First-principles data

crystal	space group	theory	result
Ga₂IrO₅	No. 166	r2SCAN	heat of formation -1.4 eV/atom
Ni₃AuS₄	No. 166	r2SCAN	net magnetic moment μ 0.1 Bohr magnetons per atom